| Crystal | Space group | Functional | Result |
|---|---|---|---|
| Ag₂Al₂S₃Te | C2, monoclinic | HSE06 hybrid DFT | calculated electronic band gap 2.6 eV |
| Ag₄AsAu₄ | I4/mmm, tetragonal | r2SCAN meta-GGA | bulk modulus B 120 GPa |
| AgMgPS4 | Pna21 | r2SCAN+rVV10 | theoretical density 3.21 g/cc; formation energy ΔE_cp relative to the most competing phases 56 meV/atom; atomisation energy per atom 3.61 eV per atom |
| Al₂N₄TaV | Pmmn, orthorhombic | r2SCAN meta-GGA | theoretical density 7.98 g/cc; formation energy ΔE_cp relative to the most competing phases 117 meV/atom; atomisation energy per atom 6.25 eV per atom |